Calculated properties

With LAK on r²SCAN geometries, we obtain for an O atom (bonded to 3 In and 1 Zn; 2.94 Å from the defect) at an O vacancy holding two H (charge 0; as two H on metals; the missing O was bonded to 3 In and 1 Zn; nearest metals Zn at 1.9 Å, In at 2.2 Å, In at 2.2 Å, In at 2.3 Å and Ga at 3.1 Å) in amorphous InGaZnO4 generated with a cooling rate of 3 K/ps (remark: such values missed their lab check; a learned potential made the glass) a ¹⁷O quadrupolar coupling constant C_Q of 1.96 MHz.